Computed values

crystal & space group & case & functional & mean outward NN displacement Δr around the defect [Å] & largest displacement of a host atom [Å] \\
\hline
W2VSnS8 & Imm2 & neutral V-on-W antisite, 24-atom cell & r2SCAN+rVV10 & -0.043 & 0.046 \\